Calculated properties

diamond cubic Si, nearest-neighbor In_Si–Se_Si pair, charge 0, spin 1/2, about C3v symmetry, nucleus: In with 3 Si at 2.51 Å and 1 Se at 2.74 Å, part of the defect, 4.12 Å from the atom with the most spin | HSE06 (remark: probably depends on the cell's size) | net spin within the atom's Voronoi cell 0.018 electrons | s contribution to the site's PAW-sphere spin magnetisation 0.001 electrons | PAW-sphere p spin population of the atom 0.012 electrons
tetragonal rutile SnO2, C_O, charge +3, spin 1/2, about C1 symmetry, nucleus: Sn with 4 O at 1.96 to 2.12 Å and 1 C at 2.18 Å, 2.18 Å from the atom with the most spin | HSE06 (remark: this charge is never the stable one; a lower, rearranged state exists) | net spin within the atom's Voronoi cell 0.068 electrons | s contribution to the site's PAW-sphere spin magnetisation 0.055 electrons | PAW-sphere p spin population of the atom 0.037 electrons | d contribution to the site's PAW-sphere spin magnetisation 0.012 electrons | f-projected spin magnetization within the atom's PAW sphere 0.003 electrons